Computed values

- V₃Se₂Te₄ (P6̄m2): r2SCAN+rVV10 largest on-site spin moment 1.331 μ_B